First-principles data

NaCl-type tin selenide, Si_Se defect, 1/16 substitution by HSE06 (remark: doubtful: it includes the strain energy of another functional's geometry) -> energy of substitution 2.38 eV